Formula & Space group & Case & Method & Remark & CBM depth below vacuum [eV] \\
\hline
β-BiFeO3 & Pnma & (100) surface, 8.3 Å film & r²SCAN+rVV10 & not the ground state & 4.78 \\
MgCd2S2Se(100) & Imm2, orthorhombic & film 8.3 angstroms in thickness & mTASK & - & 2.64 \\
BaSe2S(100) & P-421m, tetragonal & film 7.1 angstroms in thickness & HSE06 & - & 3.50 \\
AuSnSbTe3(010) & P21/m, monoclinic & film 4.3 angstroms in thickness & vdW-DF2 & - & 4.17 \\
Mg2Zn3S4Se(100) & I-4m2, tetragonal & film 3.9 angstroms in thickness & HSE06 & - & 3.00 \\
WMoS3Se & - & sheet & rev-vdW-DF2 & doubtful & 4.32 \\
intermetallic SrHgPb(11-20) & P63mc, hexagonal & film 10.0 angstroms in thickness & HSE06 & - & 3.20 \\
TiMo4S8Se2 & - & sheet & TASK & doubtful & 5.55 \\
Be2ZnSe3 (beryllium zinc selenide) & Cc, monoclinic & (010) surface, film 5.6 angstroms in thickness & HSEsol & - & 3.56 \\
VPt2SSe5 & Cm, monoclinic & 2D sheet, 2-layer-thick film & r²SCAN & doubtful & 5.16 \\
SrO2 (strontium oxide) & Immm, orthorhombic & (100) surface, film 10.5 angstroms in thickness & r²SCAN & - & 1.23 \\
HgGeSe & P21/m & (100) surface, 11.8 Å film & r²SCAN & doubtful: this method may have relaxed the cell to another structure than the given one & 4.17 \\
GaAl2PSb2(100) & Imm2, orthorhombic & film 6.3 angstroms in thickness & r²SCAN & - & 4.85 \\
Mg2Zn2Se3Te(010) & Cm, monoclinic & film 6.3 angstroms in thickness & r²SCAN+D3(BJ) & - & 3.20 \\
Cr3C2 (chromium carbide) & R-3c, rhombohedral & (0001) surface, film 6.8 angstroms in thickness & HSE06 & - & 5.89 \\
CdZn2S3 (cadmium zinc sulfide) & Cc, monoclinic & (010) surface, film 11.7 angstroms in thickness & HSE06 & - & 3.53 \\
hexagonal diamond Si(10-11) & - & 4.4 Å layer with hydrogen surface passivation & LDA & - & 3.56 \\
ScSb & P63/mmc & (11-20) surface, 6.1 Å film & r²SCAN & - & 4.27 \\
CsPrS2 (cesium praseodymium sulfide) & R-3m, rhombohedral & (11-20) surface, film 4.2 angstroms in thickness & r²SCAN & - & 3.15 \\
ordered Si0.5Sn0.5(110) & P4322, tetragonal & 8.5 Å layer with hydrogen surface passivation & PBEsol & - & 3.72 \\
YSeF & P63/mmc & (11-20) surface, 5.9 Å film & PBEsol & - & 3.55 \\
K2HgSnSe4 (potassium mercury tin selenide) & I-42m, tetragonal & (100) surface, film 12.0 angstroms in thickness & r²SCAN & - & 3.73 \\
AsP3 & Cm, monoclinic & 2D sheet, 2-layer-thick film & HSE06+D3(BJ) & doubtful & 4.47 \\
Y2CBr2 & R-3m, rhombohedral & 2D sheet, 3-layer-thick film & optB88-vdW & - & 5.19 \\
Mg3BN3(110) & P4/mmm, tetragonal & film 8.7 angstroms in thickness & HISS & - & 2.53 \\
BaPdS2 & - & (110) film, about 11 Å thick, with Ca for the outermost Ba & HSEsol & - & 3.57 \\
ordered SnS1.5Te0.5 & - & 2D sheet & HSE06 & - & 5.18 \\
Ag2TlAsS4(010) & I222, orthorhombic & film 10.1 angstroms in thickness & HSE06 & - & 3.75 \\
InAl4AsSb4(11-20) & R3m, rhombohedral & film 6.5 angstroms in thickness & r²SCAN+D3(BJ)-ATM & - & 4.76 \\
orthorhombic BiF3(100) & - & film 16.3 angstroms in thickness & r²SCAN & - & 2.74 \\
NaSO2Br(010) & P21/m, monoclinic & film 5.5 angstroms in thickness & PBEsol & - & 4.58 \\
SnGeSeTe & R3m & (11-20) surface, 10.5 Å film & r²SCAN & - & 4.10 \\